Computed values

compound	space group	case	functional	remark	highest Γ-point phonon frequency [cm-1]
cubic ZrIrCoAl	F-43m, #216	-	MACE-MPA-0 (machine-learned potential)	without LO-TO splitting	282
rhombohedral Zr<sub>3</sub>SeS<sub>5</sub>	R3, #146	(0001) biaxial strain, ε = +1%	HSE06+D3	without LO-TO splitting	326
rhombohedral LiMoCl<sub>6</sub>	R-3, #148	-	PET-OMat-S (machine-learned potential)	without LO-TO splitting	345
triclinic Mg<sub>2</sub>V<sub>2</sub>O<sub>7</sub>	P-1, #2	+1.6% uniaxial deformation along [100], cell otherwise fixed	r²SCAN	without LO-TO splitting	1033